1. sinoite (Si2N2O), phosphorus at the silicon position (PSi), ground-state structure at each charge state q: r²SCAN (remark: not checked against measurements) relaxation volume (charge -1, Fermi level at the valence band top) 8.2 Å³, relaxation volume (charge -1, Fermi level at the conduction band bottom) -2.5 Å³, slope of the formation energy with tensile biaxial strain in the (001) plane (charge -1, Fermi level at the valence band top) -158 meV/%, slope of the formation energy with tensile strain under uniaxial stress along [100] (charge -1, Fermi level at the valence band top) -27 meV/%